alpha-BeSO4: calculated and measured properties

Density: lab: 2.5 g/cm³ (tetragonal, 298 K); 2.443 g/cm³ (tetragonal, 298 K); 2.4 g/cm³ (298 K) | calculated: GGA-PBE 2.36 g/cm³; r²SCAN 2.5 g/cm³; GGA-PBEsol 2.454 g/cm³; r²SCANh 2.51 g/cm³; r²SCAN+rVV10 2.58 g/cm³; HSE 2.42 g/cm³